Simulation summary

crystal  symmetry  method  result
GeAs4Te7  P-3m1  hybrid DFT (HSE06)  theoretical direct band gap 0.50 eV
MoTcO5  Pnma  r2SCAN+U  crystallographic density D_x 4.37 g/cm3; energy relative to competing phases 77 meV per atom